Simulation summary

compound & space group & case & method & remark & result & experiment \\
\hline
Ti2TaMnCo4 & P4/mmm & - & r²SCAN & - & volume 13 Å³/atom & - \\
ZnMnN2 & P3m1 & compare: mixture & LDA against the same mixture relaxed again & - & energy in LDA above the mixture of its competing phases 12 meV per atom & - \\
Li3TaSe4 & I-43m & - & r²SCAN+rVV10 & - & volume 20 Å³/atom & - \\
Cs3RbPtTe & P21/m & - & r²SCAN+rVV10 & - & magnetic moment 0.0 μB/atom & - \\
Sc5Al3 & P63/mcm & - & r²SCAN & - & volume 22 Å³/atom & - \\
Al3BC & R3m & - & HSE & - & computed band gap 0.1 eV & - \\
Pd6AuHg & C2/m & - & r²SCAN & - & volume 16 Å³/atom & - \\
Pt4Si7 & R-3m & - & r²SCAN & - & density 9.24 g/cm³; energy above competing phases 27 meV/atom; cohesive energy 5.51 eV/atom; states at Fermi level 0.21 per eV per atom & - \\
Ca8O7(O2) & Immm & - & r²SCAN+rVV10 & - & density 3.34 g/cm³; energy above competing phases 71 meV/atom; cohesive energy 5.57 eV/atom & - \\
double perovskite Ba2InSbO6 & - & - & r²SCAN & - & density 7.08 g/cm³; energy above competing phases -73 meV/atom; cohesive energy 5.02 eV/atom & Ba2InSbO6 (tetragonal): density 7.33 g/cm³ \\
CsTi3Bi4Se & P6/mmm & - & r²SCAN+rVV10 & the magnetic order is undecided & largest atomic moment 0.11 μB; magnetisation 0.01 T; size of the spin polarisation at Fermi level 1 %; lead of parallel spins over the best other order 1 meV per magnetic atom & - \\
ZrNbNi6 & Cmmm & - & GGA-PBEsol & - & bulk modulus 211 GPa & - \\
MgBeSiC2 & P3m1 & - & HSE & - & computed least direct gap 4.05 eV & - \\
HfTaB2C & R3m & - & r²SCAN & - & density 12.55 g/cm³; energy above competing phases 56 meV/atom; cohesive energy 7.73 eV/atom; states at Fermi level 0.33 per eV per atom & - \\
Li2PbW3O12 & P2/c & - & r²SCAN+U & - & bulk modulus 97 GPa & - \\
ordered Sr0.5Ca0.5O & P4/mmm & - & r²SCAN & - & density 4.26 g/cm³; energy above competing phases 55 meV/atom; cohesive energy 5.43 eV/atom & - \\